- Ta5 Ti1 in C2/m: MACE-MPA-0 (machine-learned potential) mean atomic volume 18 Å³ per atom
- Lu3 O1 Zr1 in Pm-3m: r2SCAN mean atomic volume 21 Å³ per atom
- C4 Ge1 Si3 Sn2 in R3m, at 6 GPa: MS-PBEl mean atomic volume 14 Å³ per atom
- Al1 Co2 Cu1 in Fm-3m: HSE06 (remark: doubtful) mean atomic volume 13 Å³ per atom